According to DFT-PBEsol, LiAlHf2O6 [Pmm2] has a cell volume per atom of 13 Å³/atom.